DFT results

Compound & Space group & Theory & r2SCAN electron-phonon resistivity at room temperature in the lowest-resistivity direction, including any SOC correction [uOhm cm] \\
\hline
Nb3B4 & Immm & DFT (r2SCAN) & 8.02 \\